First-principles data

* a-Si₃N₄ with 4.3 NH₂/nm² and 4.3 NH/nm², reaction iPrOH → OiPr* + H* (by O-H scission, opening one of the surface's Si-N bonds; iPrOH = isopropanol), 1.16 nm² cell, gas at 10 Pa: transition-state theory on r2SCAN+rVV10 (remark: this method missed its lab check on sticking probabilities; its edge-sharing tetrahedra may be unusually reactive; one patch of a glass that a learned potential made; the slab has a lower form) activation energy of the reaction from the adsorbed state, from the local Arrhenius slope at 250 °C 1.28 eV, log10 A (s⁻¹), reaction from the adsorbed state, 250 °C 11.7, log10[k(250 °C)/s⁻¹] for the adsorbed precursor state reacting -0.6, lg(k_rev/s⁻¹), T = 250 °C -2.3, log10 of the one-way (forward) rate per site in s⁻¹ at 250 °C, with no reverse reaction -5.3
* amorphous SiO₂ surface with an OH density of 4.1 nm⁻², reaction O-H* + MoO2Cl2 → O-MoO2Cl* + HCl at a full inhibitor layer of pyridine (bound by pyridine → pyridine*; 2.1 per nm²), less one molecule per cell,, 1.45 nm² cell, gas at 10 Pa: transition-state theory on r2SCAN+rVV10 (remark: not checked against measurements; one patch of a glass that a learned potential made; the slab has a lower form; with estimated vibrations) activation energy of the reaction from the adsorbed state, from the local Arrhenius slope at 400 °C 0.89 eV, log10 A (s⁻¹), reaction from the adsorbed state, 400 °C 13.2, log10[k(400 °C)/s⁻¹] for the adsorbed precursor state reacting 6.6, lg(k_rev/s⁻¹), T = 400 °C 12.1, log10 of the reaction probability per impingement at T = 400 °C -3.6